Computed values

Within BEEF-vdW, monoclinic lanthanum yttrium gold germanide La3YAu4Ge4 [C2/m] is found to have a density of states within about 0.4 eV of the Fermi level of 0.456 states/eV per atom.

Within HISS, monoclinic nickel tungsten selenide NiWSe4 [P2/c] (+1.5% uniaxial strain along [100]) is found to have a density of states within about 0.4 eV of the Fermi level of 0.449 states/eV per atom.

Within TM, YZnAl [P63/mmc] (on the lattice of YZnSn) is found to have a density of states within about 0.4 eV of the Fermi level of 0.657 states/eV per atom.

monoclinic titanium niobium molybdenum selenide Ti2NbMoSe8 [Cm] (+1% biaxial strain in the (100) plane) was studied in r²SCAN+rVV10, where its density of states within about 0.4 eV of the Fermi level equals 0.396 states/eV per atom, its spin polarisation near the Fermi level equals 7.20 % and its largest spin moment on one atom equals 0.942 μB.